With r²SCAN, we obtain for RuCu2Al in F-43m (on the lattice of NiCu2Al) (remark: doubtful) a density of states within about 0.2 eV of the Fermi energy of 0.304 states/eV per atom.
With optB88-vdW, we obtain for Zr in Fm-3m a density of states within about 0.2 eV of the Fermi energy of 1.487 states/eV per atom, a mean carrier speed at the Fermi energy of 4.936 10⁵ m/s, a GH of 31.59 GPa, a Young's modulus (Voigt–Reuss–Hill average) of 85.16 GPa, a stiffness matrix element C11 of 117.2 GPa and a stiffness matrix element C12 of 81.29 GPa. Experimentally, Zr (P63/mmc) has a shear modulus of 32.8 GPa and a Young's modulus of 94 GPa (293 K, annealed).
With GGA-PBE, we obtain for TaTiC in R3m (fixed ZrTiC cell) a density of states within about 0.2 eV of the Fermi energy of 0.749 states/eV per atom and a mean carrier speed at the Fermi energy of 3.399 10⁵ m/s.
Calculations on TiTaB₂ in P4/mmm (fixed TiTaC₂ cell) with GGA-PBEsol yield a density of states within about 0.2 eV of the Fermi energy of 0.299 states/eV per atom, a mean carrier speed at the Fermi energy of 7.597 10⁵ m/s, a GH of 170.3 GPa, a Young's modulus (Voigt–Reuss–Hill average) of 436.3 GPa, a stiffness matrix element C11 of 541.8 GPa and a stiffness matrix element C12 of 325.1 GPa.